First-principles data

Q: What does DFT-r2SCAN give for RuSrPF (P4/nmm)?
A: The room-temperature resistivity is 22.9 μΩ cm.

Q: What does DFT-r2SCAN give for RhLaSi₃ (I4mm)?
A: The room-temperature resistivity is 30.2 μΩ cm.

Q: What does DFT-PBEsol give for NiCo₂LaB₂ (Cmmm)?
A: The room-temperature resistivity is 16.1 μΩ cm.

Q: What does DFT-r2SCAN give for Cu₄KRbSi₂ (P6̄m2)?
A: The room-temperature resistivity is 21.1 μΩ cm.

Q: What does DFT-r2SCAN give for ZnNiLa (P6̄2m)?
A: The room-temperature resistivity is 72.5 μΩ cm.

Task: estimate the DFT-r2SCAN result for ZrAuGa (P-6m2).
Answer: room-temperature resistivity 54.6 μΩ cm

Q: What does DFT-PBEsol give for PdAu2Hg (P4/mmm)?
A: The room-temperature resistivity is 4.7 μΩ cm.

Q: What does DFT-r2SCAN give for Hf₂CS MAX phase?
A: The room-temperature resistivity is 14.5 μΩ cm.

Task: estimate the DFT-PBEsol result for dipalladium silicide (P6̄2m).
Answer: room-temperature resistivity 20.4 μΩ cm
Experimentally, it has a resistivity of 30 μΩ cm (single crystal, high-purity bulk).

Task: estimate the DFT-PBEsol result for Pd₂LiH (I4/mmm).
Answer: room-temperature resistivity 4.3 μΩ cm

Task: estimate the DFT-r2SCAN result for ScCo2Si2 (I4/mmm).
Answer: room-temperature resistivity 13.9 μΩ cm

Task: estimate the DFT-r2SCAN result for Re₃NaO₉ (P3̄m1).
Answer: room-temperature resistivity 6.2 μΩ cm